First-principles data

Task: estimate the ωB97X-D3(BJ) result for Ti(OH)Cl3 + H2O → Ti(OH)2Cl2 + HCl (gas-phase protonolysis).
Answer: length of the newly formed Ti–O bond in the first product 1.77 angstrom, first-product Mayer bond order for the newly created Ti–O bond 1.14, Hirshfeld stockholder charge on the first product's titanium atom 0.57 e, H-Cl bond length in the second product (bond formed by the reaction) 1.28 angstrom and Mayer bond index for the H-Cl bond formed in the second product 0.99

Q: What does B3LYP-D4/C-PCM give for the fourth transition state in the aqueous cleavage of the Ti-O bond of TiF3-OSi(OH)3 (a cluster model of a silicate of Ti) by H2O2 (keeping its O-O bond) (3 further explicit waters, etchant at 1 mol/L, a path on which the metal first binds the new group; at this point: H transfer)?
A: The internuclear distance of the scissile Ti–O bond to the leaving group is 2.176 angstrom and the abs(ν_imag) is 404 cm-1.

Task: estimate the B3LYP-D4/C-PCM result for the first intermediate in the aqueous cleavage of the Ti-O bond of Ti(OSiH3)2(OH)-OSiH3 (a cluster model of a silicate of Ti) by HF2⁻ (3 further explicit waters, etchant at 1 mol/L, a path on which the metal first binds the new group; at this point: with the bond whole and a new group other than water on the metal).
Answer: internuclear distance of the scissile Ti–O bond to the leaving group 1.849 angstrom, internuclear separation R(Ti–F) of the new bond 1.875 angstrom and angle between the newly formed bond and the leaving-group bond 95 °